We ran r²SCAN+rVV10 on AuSn2Te (R3m) and found that its average Bader volume of Au is 25.9 Å^3, its average Bader volume of Sn is 22.8 Å^3 and its average Bader volume of Te is 33.4 Å^3.